Calculated properties

* Ru (0001), bare, AlCl3 adsorbed on a full inhibitor layer of aniline (bound by aniline → C6H6N* + ½ H2; 1.9 per nm²), 1.57 nm² cell: optB88-vdW//r2SCAN+rVV10 (remark: not checked against measurements) molecular adsorption energy, E(surface + molecule) − E(surface) − E(molecule) -2.46 eV
* amorphous SiO2 with 4.1 OH per nm², HfCl4 adsorbed on a full inhibitor layer of (3-aminopropyl)triethoxysilane (bound by APTES + H* → SiC7H18NO2* + C2H6O; 1.4 per nm²), less one molecule per cell,, 1.45 nm² cell: ωB97M-V//r2SCAN+rVV10 (remark: not checked against measurements; one patch of a glass that a learned potential made; the slab has a lower form) molecular adsorption energy, E(surface + molecule) − E(surface) − E(molecule) -1.95 eV
* W (110), bare, bis(ethylcyclopentadienyl)ruthenium adsorbed on a full inhibitor layer of aniline (bound by aniline → C6H6N* + ½ H2; 2.0 per nm²), 1.48 nm² cell: r2SCAN+rVV10 (remark: not checked against measurements) molecular adsorption energy, E(surface + molecule) − E(surface) − E(molecule) -1.11 eV
* amorphous HfO2 with 6.7 F per nm², (dimethylamino)trimethylsilane adsorbed, 1.19 nm² cell: r2SCAN+rVV10 (remark: not checked against measurements; one patch of a glass that a learned potential made; the slab has a lower form) molecular adsorption energy, E(surface + molecule) − E(surface) − E(molecule) -1.56 eV
* clean TiN (100) facet, RuO4 adsorbed on a full inhibitor layer of butanethiol (bound by BuSH → C4H9S* + ½ H2; 5.6 per nm²), 1.78 nm² cell: rev-vdW-DF2//r2SCAN+rVV10 (remark: not checked against measurements; the reference layer relaxed to a lower form) molecular adsorption energy, E(surface + molecule) − E(surface) − E(molecule) -0.47 eV
* a-Ta2O5 (4.7 OH/nm²), tetrakis(dimethylamido)hafnium adsorbed on a full inhibitor layer of (dimethylamino)trimethylsilane (bound by SiMe3(NMe2) + H* → SiC3H9* + C2H7N; 3.9 per nm²), less one molecule per cell,, 1.27 nm² cell: optB88-vdW//r2SCAN+rVV10 (remark: not checked against measurements; one patch of a glass that a learned potential made; the slab has a lower form) molecular adsorption energy, E(surface + molecule) − E(surface) − E(molecule) -0.88 eV
* Mo (110), bare, tetrakis(dimethylamido)molybdenum adsorbed on a full inhibitor layer of butanethiol (bound by BuSH → C4H9S* + ½ H2; 5.9 per nm²), less one molecule per cell,, 1.54 nm² cell: r2SCAN+rVV10 (remark: not checked against measurements; its electronic state is in doubt) molecular adsorption energy, E(surface + molecule) − E(surface) − E(molecule) -0.52 eV
* amorphous Si3N4 with 4.3 NH2 and 4.3 NH per nm², Mo(CO)6 adsorbed on a full inhibitor layer of methanesulfonic acid (bound by MeSO3H + NH2* → CH3SO3* + NH3; 3.4 per nm²), less one molecule per cell,, 1.16 nm² cell: HSE06-D3(BJ)//r2SCAN+rVV10 (remark: not checked against measurements; one patch of a glass that a learned potential made; the slab has a lower form) molecular adsorption energy, E(surface + molecule) − E(surface) − E(molecule) -0.77 eV
* Cu (111), bare, (tert-butyl)(dimethylamino)dimethylsilane adsorbed, 0.88 nm² cell: rev-vdW-DF2//r2SCAN+rVV10 (remark: this method missed its lab check on desorption) molecular adsorption energy, E(surface + molecule) − E(surface) − E(molecule) -0.68 eV
* a-Al2O3 (7.2 OH/nm²), MoCl5 adsorbed on a full inhibitor layer of butanoic acid (bound by nPrCOOH + OH* → C4H7O2* + H2O; 4.5 per nm²), 1.11 nm² cell: r2SCAN+rVV10 (remark: not checked against measurements; one patch of a glass that a learned potential made; the slab has a lower form) molecular adsorption energy, E(surface + molecule) − E(surface) − E(molecule) -0.57 eV
* amorphous WO3 with 4.1 OH per nm² (a model of tungsten's native oxide), bis(ethylcyclopentadienyl)ruthenium adsorbed on a full inhibitor layer of trimethoxy(propyl)silane (bound by Si(nPr)(OMe)3 + H* → SiC5H13O2* + CH4O; 2.0 per nm²), 1.46 nm² cell: rev-vdW-DF2//r2SCAN+rVV10 (remark: not checked against measurements; one patch of a glass that a learned potential made) molecular adsorption energy, E(surface + molecule) − E(surface) − E(molecule) -0.76 eV
* m-ZrO2(-111) hydroxylated with 4.5 bridging OH nm⁻², tetrakis(dimethylamido)hafnium adsorbed on a full inhibitor layer of acetylacetone (enol) (bound by Hacac + OH* → C5H7O2* + H2O; 3.0 per nm²), 1.33 nm² cell: optB88-vdW//r2SCAN+rVV10 (remark: not checked against measurements) molecular adsorption energy, E(surface + molecule) − E(surface) − E(molecule) -0.79 eV
* Pt (111), bare, MoCl5 adsorbed on a full inhibitor layer of (dimethylamino)trimethylsilane (bound by SiMe3(NMe2) → SiC5H14N* + ½ H2; 1.8 per nm²), less one molecule per cell,, 1.67 nm² cell: r2SCAN+rVV10 (remark: not checked against measurements) molecular adsorption energy, E(surface + molecule) − E(surface) − E(molecule) -3.71 eV
* H-terminated Si0.5Ge0.5(100)-(2×1) (one H per dimer atom), aniline adsorbed, 1.22 nm² cell: optB88-vdW//r2SCAN+rVV10 (remark: not checked against measurements; one random arrangement of the alloy) molecular adsorption energy, E(surface + molecule) − E(surface) − E(molecule) -0.51 eV
* amorphous MoO3 with 4.1 × 10¹⁴ OH/cm² (model of Mo native oxide), tetrakis(dimethylamido)hafnium adsorbed on a full inhibitor layer of (dimethylamino)trimethylsilane (bound by SiMe3(NMe2) + H* → SiC3H9* + C2H7N; 2.7 per nm²), less one molecule per cell,, 1.46 nm² cell: r2SCAN+rVV10 (remark: not checked against measurements; one patch of a glass that a learned potential made) molecular adsorption energy, E(surface + molecule) − E(surface) − E(molecule) -1.55 eV
* hydroxylated wz-ZnO(0001) slab with a bridging OH surface density of 5.6 nm⁻², aniline adsorbed, 1.08 nm² cell: optB88-vdW//r2SCAN+rVV10 (remark: not checked against measurements; includes a rearrangement of the surface; the polar slab has an unscreened field) molecular adsorption energy, E(surface + molecule) − E(surface) − E(molecule) -1.56 eV
* Cu2O(100) with 5.6 bridging OH per nm² (a model of copper's native oxide), tricarbonyl(trimethylenemethane)ruthenium adsorbed on a full inhibitor layer of acetic acid (bound by AcOH + OH* → C2H3O2* + H2O; 5.6 per nm²), 1.43 nm² cell: optB88-vdW//r2SCAN+rVV10 (remark: not checked against measurements) molecular adsorption energy, E(surface + molecule) − E(surface) − E(molecule) -0.57 eV